ordered Sr0.5Ca0.5YAu2Zn2 (C2/m); AM05 (remark: doubtful: it includes the strain energy of another functional's geometry); mixing enthalpy with respect to P-3m1 SrYAu2Zn2 and P-3m1 CaYAu2Zn2: 4.519 meV atom⁻¹
BiCa2LiO (P4/mmm); r2SCAN+D3(BJ); volume: 20.1 A^3/atom
ScPtNiCu (Pmmm); r2SCAN; volume: 13.9 A^3/atom
ordered Y3Zn2Al0.5Ga0.5 (C2/m); PBEsol; speed of sound (longitudinal, polycrystalline): 4.625 km s⁻¹; transverse acoustic velocity vT in polycrystalline form: 2.633 km s⁻¹; Debye temperature from elastic wave velocities: 310.8 K
YInSc2N4 (Cmmm); LDA; Debye temperature from elastic wave velocities: 658.0 K
Pb3HgSTe3 (Amm2); PBEsol; bulk modulus K: 33 GPa
HfZrGe (P4/nmm); PBEsol; volume: 19.2 A^3/atom
ordered In0.5Al0.5P0.5As0.5 (P-4m2); r2SCAN (remark: without LO-TO splitting); ω_max(Γ): 411 cm⁻¹
In3AsSb2 (P63mc); PBEsol (remark: metallic, and in good metals electrons carry most of the heat; the lattice part leaves out scattering by electrons, so may be too high); lowest zone-center optical phonon frequency (negative if imaginary): 22.63 cm⁻¹; κl,avg (300 K): 7.648 W/(m·K); lattice thermal conductivity perpendicular to the c axis at 300 K: 8.061 W/(m·K); lattice thermal conductivity parallel to c (300 K): 6.822 W/(m·K); average κL at 300 K (isotopically pure): 7.671 W/(m·K)
Nb2Ta4C5N (Cm); HISS; volume: 11.2 A^3/atom
BiLi2RbBr6 (R-3); DD-r2SCANH; calculated band gap: 5.60 eV
Zr2MgIn (Cmmm); r2SCAN; calculated band gap: 0.00 eV
Cd2Fe3Si (R-3m); r2SCAN; net spin moment: 1.26 μB/atom
TiAs2O6H2 (P-3), in the unit cell of TiAs2O6F2; rVV10; average distance from each atom to its closest neighbor: 1.669 angstrom; H-site bond distance averaged over the first neighbor shell: 1.524 angstrom
VCo3S4 (P-43m); r2SCAN; ΔEf: -0.55 eV atom⁻¹
ordered SrGe0.5Si0.5N2 (I-4); MACE-MPA-0+D3(BJ) (machine-learned potential); volume: 13.5 A^3/atom